At the r²SCAN level, Nb at the Σ5 symmetric tilt grain boundary on the (310) plane with [001] tilt axis in fcc Rh (solute swapped for a Rh atom 2.9 Å from the plane of the boundary, one per 0.91 nm² of boundary area) (remark: this method missed its lab check) shows an E_seg relative to a substitutional site in bulk Rh (negative if bound) of 0.04 eV.
According to r²SCAN, Ru at the coincidence interface of Rh(111) with Ta-terminated WC-type TaN(0001) (substituting on the most compressed Rh site, one solute atom per 1.00 nm², matched at 16:13 surface cells, rotated by 13.9°, TaN strained by 1.5% and 1.5%) (remark: not checked against measurements; an idealized interface, with no sites tried inside the TaN) has an E_seg relative to a substitutional site in bulk Rh (negative if bound) of 0.11 eV.